DFT results

- Na₃YBr₆ in P2₁/c, no. 14: r2SCAN+rVV10 magnetic moment 0.00 μB per atom
- AsI₃ in R3̄, no. 148: HSE06+D3 calculated energy band gap 2.77 eV; vs measured: band gap 2.31 eV (90 K, indirect, optical absorption)
- Y2GaI2 in R-3m: optB86b-vdW theoretical density 5.28 g/cm³, formation energy ΔEcp relative to the most competing phases 20 meV per atom, DOS at the Fermi level 0.37 per eV per atom
- Zn₄Al in P3̄m1, no. 164: PBEsol magnetic moment 0.00 μB per atom
- Hf5CuSn3 in P63/mcm, interstitial O: r²SCAN binding energy Eb of one inserted O atom 3.00 eV, volume occupied by a single inserted O atom 13.2 Å^3, change in the cell's net magnetic moment due to a single oxygen interstitial 0.00 Bohr magnetons
- CN|Ge2|CH3 at −2.5% strain with 22×10¹² holes per cm²: VASP (PBE, rigid bands) Stark contribution to the band-gap shift 0 meV, gate voltage Vg -5.77 V, capacitance-equivalent thickness (CET) 1.75 nm
- CuAlTe₂ in P4̄m2, no. 115, (001)-oriented surface: r2SCAN+rVV10 ionization energy (IE) calculated with a semilocal XC functional 4.59 eV, electron affinity (semilocal DFT) 3.32 eV
- SrPtP in P2₁3, no. 198, (110)-oriented surface: r²SCAN WF 2.29 eV